Simulation summary

| formula | space group | case | theory | bulk modulus [GPa] |
|---|---|---|---|---|
| Mg3Cd3S4Se2 | P3m1 | on the lattice of Mg3Zn3S4Se2 | DFT (r2SCAN) | 94 |
| Cd5S3Te2 | Imm2 | - | Stillinger-Weber (force field) | 52 |
| AlBa2Pd2 | Fdd2, No. 43 | - | PET-OMat-S (machine-learned potential) | 39 |
| BiSb3P4Te4 | P1 | - | DFT (LDA) | 23 |